Calculated properties

| crystal | case | theory | remark | result |
|---|---|---|---|---|
| hydroxylated monoclinic HfO2(-111), with 2.3 terminal OH and 2.3 bridging OH per nm² | O atom (bonded to H and C, and to Hf of the surface; donating an H bond to O) of intact adsorbed acetylacetone (enol), coverage 0.76 per nm² | PBEsol ΔSCF on r²SCAN+rVV10 geometries | its lab check passed, but had no case like this; at best metastable, as a reacted form is lower; a bond of the surface opens | EB(O 1s) (adsorbate-free surface E_vac = 0, calibrated to one experimental line) 537.43 eV; ΔBE(O 1s) vs. the substrate peak 2.09 eV |
| polar orthorhombic (Pca21) ZrO2 with N on 3.12% of the anion sites and H on 3.12% of the anion sites | Zr32O60N2H2 supercell, zero stress | r²SCAN+rVV10 | not checked against measurements | Hill bulk modulus, BH 214 GPa; Hill average of the shear modulus, μH 106 GPa |
| aqueous Ge(OH)2F-OGe(OH)3 + OH⁻ reaction (Ge–O cleavage, GeO2 cluster model) | microsolvated by 3 extra waters, 1 mol/L etchant, associative route | B3LYP-D4/C-PCM | this method missed its lab check | Gibbs free energy increase at 25 °C between the two points that define the ωB97M-V barrier 47.8 kJ mol⁻¹ |
| clean (111) surface of copper | gain peak (mostly the C-H stretch of CH bonded to two C) in the infrared difference spectrum (after less before, reacting groups only, field normal to the surface, 20 cm-1 line width) of the step aniline → NHPh* + H* (aniline dissociates at a bond to H), cell covering 0.9 square nanometres | r²SCAN+rVV10 | such values missed their lab check in r2SCAN+rVV10; the product may have lower forms | wave number (harmonic) 3183 cm^-1 |
| tetragonal ZrO2 | manganese atom occupying a zirconium lattice site (Mn_Zr) | HSE | - | distance between Mn and its nearest neighbor O in the +3 charge state 1.59 Å; Δr(Mn) from the lattice site, q = +3 0.00 Å; distance between Mn and its nearest neighbor O in the +2 charge state 1.67 Å; Δr(Mn) from the lattice site, q = +2 0.52 Å; distance between Mn and its nearest neighbor O in the +1 charge state 1.70 Å; Δr(Mn) from the lattice site, q = +1 0.00 Å |
| TiN(111) with a mixed O/OH termination (O:OH = 2:1) filling all sites of the next N layer | N atom (in H5N2, which has no bond to the surface; bonded to 2 H and N; donating an H bond to O) of reacted N2H4 (turned into H5N2 (with H from the slab, with no bond to the surface)), at a coverage of 1.08/nm² | PBEsol ΔSCF on r²SCAN+rVV10 geometries | its lab check passed, but had no case like this; an idealized termination; other products may be lower; the hole is probably overscreened in this small cell; a charge-transfer final state, so the main line may lie higher | N 1s core-level binding energy relative to EF (calibrated against one experimental peak) 401.31 eV; ΔBE(N 1s) vs. the substrate peak 3.88 eV |
| sinoite (Si2ON2) | zinc atom occupying a silicon lattice site (Zn_Si) | HSE | - | PL FWHM (300 K, electron capture, initial charge -1) 0.76 eV |
| bare Mo(110) | one impact of a neutral 25 eV F atom, incident along the normal, aimed at a point 0.1 Å from the highest Mo atom, on a line that passes 0.10 Å from Mo at the top and 1.47 Å from Mo 2.1 Å below the top, slab at 0 K, depths below the host's highest atom, negative above it | r²SCAN molecular dynamics | one trajectory, not a mean | instantaneous slab kinetic energy (t = 65 fs) 5.32 eV; instantaneous slab kinetic energy (t = 275.5 fs) 4.71 eV |